1. hydroxylated α-quartz SiO2(0001) with 9.7 geminal silanols per nm², etch step (*O)2SiF2 + HF(g) → (*O)SiF3 + *OH (HF breaking the Si-O back bond, with a neighbouring group of the surface as the proton's relay), cell area 1.44 nm²: r2SCAN+rVV10 (remark: this method missed its lab check on barriers; a higher saddle may lie on the way; the saddle covers only a later part of the step) activation barrier (from the adsorbed state) 1.16 eV
2. Si(110) surface with each topmost Si atom bonded to one F atom, etch step F2(g) → F (on the site's own Si and its neighbour Si) + F (on the site's own Si), with the surface's Si-Si parted (the first reaction of F2 near the Si-Si back bond of (*Si)(*SiF)SiF2; once the site has reacted with 1 F2), in-plane cell area of 1.25 nm²: r2SCAN+rVV10 (remark: this method missed its lab check on barriers; another bond may react more easily) activation barrier (from the adsorbed state) 0.05 eV, transition-state energy (relative to the separated reactants) -0.12 eV, reverse barrier 7.08 eV, overall barrier (largest rise from any state to a later one) 0.05 eV
3. (100) surface of Si0.5Ge0.5 in the 2×1 reconstruction with one H at each end of every dimer, etch step (*Ge)GeH3 + *Ge-H → *Ge + *Ge + GeH4(g) (GeH4 leaving, with a neighbour's H; once the site has reacted with 2 H2), in-plane cell area of 1.22 nm²: rev-vdW-DF2//r2SCAN+rVV10 (remark: r2SCAN+rVV10 missed its lab check on barriers; one random arrangement of the alloy) activation barrier 1.51 eV
4. Ge(110), with one H on each top Ge atom, etch step (*Ge)(*GeH)2Ge(OH) + H2O(g) + NH3(g) → (*GeH)2Ge(OH)2 + *GeH + NH3(g) (H2O breaking the Ge-Ge back bond, with NH3 as the proton's relay), 1.36 nm² cell: rev-vdW-DF2//r2SCAN+rVV10 (remark: r2SCAN+rVV10 missed its lab check on barriers; a higher saddle may lie on the way; the saddle covers only a later part of the step) activation barrier (from the adsorbed state) 1.74 eV, transition-state energy (relative to the separated reactants) 0.89 eV
5. hydroxylated bixbyite In2O3(111), with 3.4 bridging OH per nm², reaction OH* + HCOOH → O2CH* + H2O (surface group's replacement), 1.78 nm² cell: r2SCAN+rVV10 (remark: not checked against measurements; no saddle was found; the barrier from the intact adsorbed state is unknown; the product isn't quite the equation's) activation barrier (from the start of the path) 0.00 eV, overall barrier (largest rise from any state to a later one, desorption included) 0.75 eV
6. clean W(110), etch step CF4(g) → CF2 (on 1 W) + 2 F (each on 1 W) (CF4 breaking its C-F bond), cell area 1.13 nm²: r2SCAN+rVV10 (remark: not checked against measurements) activation barrier (from the adsorbed state) 1.23 eV, transition-state energy (relative to the separated reactants) 1.01 eV, reverse barrier 3.73 eV, overall barrier (largest rise from any state to a later one) 1.23 eV
7. amorphous Si3N4 with 4.3 NH2 and 4.3 NH per nm², etch step (*N)3Si(NH2) + HF(g) + HF(g) → (*N)3SiF + HF(g) + NH3(g) (HF replacing NH2, with a second HF as the proton's relay), four-coordinate silicon site, initial bond distances to nitrogen 1.73, 1.73, 1.79 and 1.79 Å, 1.16 nm² cell: rev-vdW-DF2//r2SCAN+rVV10 (remark: r2SCAN+rVV10 missed its lab check on barriers; a higher saddle may lie on the way; its edge-sharing tetrahedra may be unusually reactive; one patch of a glass that a learned potential made; one site of one small amorphous model; the saddle covers only a later part of the step; the surface is metastable, as it has a lower form) activation barrier (from the adsorbed state) 0.75 eV, transition-state energy (relative to the separated reactants) -1.05 eV, overall barrier (largest rise from any state to a later one, desorption included) 0.88 eV
8. otherwise hydrogen-terminated Ge(001) 2x1 surface, reaction Ge2H6(g) → GeH3* + GeH3* (dissociative adsorption; GeH3 goes to the Ge atom and GeH3 to the Sn atom) at neighbouring atoms of two dimers in one row (bare Ge and bare Sn), surface supercell of 2.56 nm²: r2SCAN+rVV10 (remark: this method missed its lab check on barriers; a lower path may exist) activation barrier (from the adsorbed state) 0.77 eV, transition-state energy (relative to the separated reactants) 0.21 eV, reverse barrier 2.25 eV, overall barrier (largest rise from any state to a later one) 0.77 eV
9. hydroxylated TiO2 (anatase) (001), 4.7 terminal OH/nm^2, reaction O-H* + SiH2Cl2 → O-SiH2Cl* + HCl (first ligand exchange), surface supercell of 1.28 nm²: ωB97M-V//r2SCAN+rVV10 (remark: r2SCAN+rVV10 missed its lab check on barriers; a more strongly bound state lies off this path; other bonds change too; the saddle covers only part of the step) activation barrier (from the adsorbed state) 0.51 eV
10. H-covered InN(0001), reaction CH3(g) + H* → CH4(g) (abstraction by a radical) at a surface In atom, H on three top atoms in four, 1.30 nm² cell: r2SCAN+rVV10 (remark: this method missed its lab check on barriers; no saddle was found) activation barrier (from the start of the path) 0.00 eV
11. clean InP(110) surface, etch step XeF2(g) → 2 F (each on 1 In) + Xe (near the surface, with no covalent bond to it) (XeF2 breaking its Xe-F bond), cell area 1.47 nm²: rev-vdW-DF2//r2SCAN+rVV10 (remark: not checked against measurements) activation barrier (from the adsorbed state) 0.00 eV, transition-state energy (relative to the separated reactants) -0.59 eV, reverse barrier 2.70 eV
12. bare GaAs(110), etch step CHF3(g) → CHF2 (on 1 As) + F (on 1 Ga) (CHF3 breaking its C-F bond), 1.35 nm² cell: r2SCAN+rVV10 (remark: not checked against measurements) activation barrier (from the adsorbed state) 1.20 eV, transition-state energy (relative to the separated reactants) 0.91 eV, reverse barrier 1.59 eV, overall barrier (largest rise from any state to a later one) 1.20 eV